First-principles data

The (110) surface of MnGa4Al (I4/mcm) was studied in r²SCAN (remark: on the first side of (110), next to Al, Ga and Mn), where its barrier to splitting adsorbed N2 in r2SCAN equals 1.40 eV, its barrier to splitting gaseous N2 in r2SCAN equals 1.20 eV and its transition-state energy for splitting N2 in r2SCAN equals 1.200 eV.

the Ba₂CaZn₂(001) surface (I4/mmm, #139) was studied in r²SCAN (remark: on (001), next to Ba, Ca and Zn), where its barrier to splitting adsorbed N2 in r2SCAN equals 0.47 eV, its transition-state energy for splitting N2 in r2SCAN equals -0.44 eV and its energy of N2's fragments side by side in r2SCAN equals -1.90 eV.

the Dy₂Ru₂Sn(111̄) surface (C2/c, #15) was studied in r²SCAN (remark: on (11−1), next to Dy and Ru), where its barrier to splitting adsorbed N2 in r2SCAN equals 1.08 eV, its transition-state energy for splitting N2 in r2SCAN equals -0.71 eV and its energy of N2's fragments side by side in r2SCAN equals -2.18 eV.

The (001) surface of Ac5RuS4 (I4/m) was studied in r²SCAN (remark: on (001), next to Ac and Ru), where its barrier to splitting adsorbed N2 in r2SCAN equals 1.25 eV, its transition-state energy for splitting N2 in r2SCAN equals -0.29 eV and its energy of N2's fragments side by side in r2SCAN equals -1.83 eV.

The (011) surface of Pa2ZrN3 (Immm) was studied in r²SCAN (remark: on (011), next to Pa and Zr), where its barrier to splitting adsorbed N2 in r2SCAN equals 0.82 eV, its energy of N2's fragments side by side in r2SCAN equals -5.37 eV and its transition-state energy for splitting N2 in r2SCAN equals -2.910 eV.

Within r²SCAN, the Mn₂Fe(103) surface (I4/mmm, #139) (remark: on (103), next to Mn) is found to have a barrier to splitting adsorbed N2 in r2SCAN of 1.63 eV, a barrier to splitting gaseous N2 in r2SCAN of 0.47 eV, an energy of N2's fragments side by side in r2SCAN of -1.07 eV and a transition-state energy for splitting N2 in r2SCAN of 0.47 eV.

Within r²SCAN, the (001) surface of Ba2EuZn2 (I4/mmm) (remark: on (001), next to Ba, Eu and Zn) is found to have a barrier to splitting adsorbed N2 in r2SCAN of 0.49 eV, a transition-state energy for splitting N2 in r2SCAN of -0.34 eV and an energy of N2's fragments side by side in r2SCAN of -1.82 eV.

the Mn₃N(112̄1) surface (P6₃22, #182) was studied in r²SCAN (remark: on (11−21), next to Mn), where its barrier to splitting adsorbed N2 in r2SCAN equals 0.52 eV, its energy of N2's fragments side by side in r2SCAN equals -2.50 eV and its transition-state energy for splitting N2 in r2SCAN equals -0.22 eV.

Within r²SCAN, the (11-20) surface of ZrRu3Al2 (P-3m1) (remark: on (11−20), next to Ru and Zr) is found to have a barrier to splitting adsorbed N2 in r2SCAN of 0.92 eV and a transition-state energy for splitting N2 in r2SCAN of -0.31 eV.

the HfRu₃Al₂(112̄0) surface (P3̄m1, #164) was studied in r²SCAN (remark: on (11−20), next to Hf and Ru), where its barrier to splitting adsorbed N2 in r2SCAN equals 0.98 eV, its transition-state energy for splitting N2 in r2SCAN equals -0.30 eV and its energy of N2's fragments side by side in r2SCAN equals -1.88 eV.

the Dy₂Au₂Sn(101) surface (P4₂/mnm, #136) was studied in r²SCAN (remark: on (101), next to Au, Dy and Sn), where its barrier to splitting adsorbed N2 in r2SCAN equals 1.42 eV, its barrier to splitting gaseous N2 in r2SCAN equals 0.79 eV and its transition-state energy for splitting N2 in r2SCAN equals 0.79 eV.

Within r²SCAN, the ScTiGa₄(001) surface (I4̄m2, #119) (remark: on the Sc side of (001), next to Ga and Sc) is found to have a barrier to splitting adsorbed N2 in r2SCAN of 0.50 eV and an energy of N2's fragments side by side in r2SCAN of -2.41 eV.

Within r²SCAN, the (01-12) surface of Ti3W2C4N (R-3m) (remark: on (01−12), next to C and W) is found to have a barrier to splitting adsorbed N2 in r2SCAN of 1.62 eV, a barrier to splitting gaseous N2 in r2SCAN of 0.42 eV, an energy of N2's fragments side by side in r2SCAN of -1.72 eV and a transition-state energy for splitting N2 in r2SCAN of 0.42 eV.